{"compound": "product complex of the gas-phase protolysis Al(N(CH3)2)3 + HCl → Al(N(CH3)2)2Cl + HN(CH3)2", "system": "multiplicity = 1", "method": "ωB97X-D3(BJ)", "r_Al–N (bond cleaved in the reaction) [Å]": 2.03, "Mayer bond order (MBO) of the Al–N bond cleaved during the reaction": 0.56, "r_H–Cl (bond cleaved in the reaction) [Å]": 3.09, "Mayer bond order (MBO) of the H–Cl bond cleaved during the reaction": 0.00, "Al–Cl separation for the bond created by the reaction [Å]": 2.16, "Mayer bond index of the Al-Cl bond that the reaction creates": 1.07}
{"compound": "product complex of the gas-phase ligand exchange Ti(N(CH3)2)3Cp + AlH3 → TiH(N(CH3)2)2Cp + AlH2(N(CH3)2)", "system": "multiplicity = 1", "method": "ωB97X-D3(BJ)", "Al–N separation for the bond created by the reaction [Å]": 1.92, "Mayer bond index of the Al-N bond that the reaction creates": 0.67}